DFT results

DFT (r2SCAN) predicts that the neutral hafnium vacancy (V_Hf) in HfPtSn (#216) has a change of the net moment by a vacancy of 0.00 μB. DFT (r2SCAN) predicts that Sc5Ir2O12 (#12) has a volume of 11.3 Å³ per atom. r2SCAN+rVV10 gives Ca2PbF6 (#62) a shear modulus of 29 GPa and a Young's modulus of 79 GPa. DFT (r2SCAN) gives a Nb2ZnN(011) slab (#63) a surface energy of 2.09 J/m². DFT (r2SCAN) predicts that BaIrAs2 (#63) has a net moment of 0.00 μB per atom. hybrid DFT (HSE06) gives Li2MgSi2Te2Se4 (#1) a calculated band gap of 2.61 eV. DFT (r2SCAN) gives KBa14GdSc16O40 (#6) a bulk modulus of 107 GPa. r2SCAN+U gives MgMn2O3 (#164) a volume of 10.4 Å³ per atom. DFT (r2SCAN) gives Sc2Ge2O7 (#227) a shear modulus of 137 GPa and a Young's modulus of 344 GPa. DFT (r2SCAN) predicts that a helium interstitial defect (He_i) in Sc4Si3 (#220) has a binding energy of one added He atom of -2.06 eV, a volume that one added He atom takes up of 6.1 Å³ and a change of the cell's net moment with one He atom added of 0.00 μB. a search for surface states (r2SCAN) predicts that InAl2As3 (#36) (remark: may differ on a face or cut of like energy) has a calculated part of the gap that surface states fill of 0.05 eV, a calculated reach of filled surface states into the gap of 0.00 eV and a calculated reach of empty surface states into the gap of 0.05 eV. r2SCAN+rVV10 predicts that Mg2Cd5Sb2Te4 (#15) has a calculated least direct gap of 1.00 eV.